DFT results

According to HSE06, RbPdPbBi [R3m] has a calculated electronic band gap E_g with SOC included of 0.00 eV.
At the r2SCAN level, Ti3NbC [C2/m] shows an average QTAIM charge of Ti of 1.13 e, an average QTAIM charge of Nb of -1.22 e and an average QTAIM charge of C of -2.18 e.
At the r2SCAN level, TiNi2Ga5 [I4/mmm] shows an absorptive part of the interband relative permittivity at 0.5 eV of 33, an absorptive part of the interband relative permittivity at 0.75 eV of 35, an absorptive part of the interband relative permittivity at 1 eV of 33, an absorptive part of the interband relative permittivity at 1.25 eV of 31, an absorptive part of the interband relative permittivity at 1.5 eV of 32 and an absorptive part of the interband relative permittivity at 2 eV of 28.
According to r²SCAN+U, MgW2O6 [Pmn21] has a ⟨V_Bader⟩(Mg) of 4.8 Å3, a ⟨V_Bader⟩(W) of 9.8 Å3 and a ⟨V_Bader⟩(O) of 13.3 Å3.
According to r2SCAN, LaAu2GaAl [I-4m2] has a spectral width of the hyperbolic regime of 0.00 eV and a mean interband ε″ (800–2500 nm) of 27.
At the r2SCAN level, LaPdAu [Cmcm] shows a R at λ = 450 nm of 38 %, a R at λ = 550 nm of 45 %, a R at λ = 633 nm of 47 % and a R at λ = 650 nm of 47 %.
At the r2SCAN level, CuAl [P21/m] shows a density of states at the Fermi level of 0.21 per eV per atom.
At the r²SCAN+rVV10 level, CsCaYCl6 [P312] shows a m_e* of 5.70 mₑ.